compound  symmetry  case  functional  result
Li2Se (lithium selenide)  #224  -  r²SCAN  harmonic average of the effective mass of holes over crystal directions 3.066 m0
HfZrO2Se2  Pmm2  at 10 GPa  PET-MAD-S 1.6+D3(BJ) (machine-learned potential)  cell volume per atom 18 Å3/atom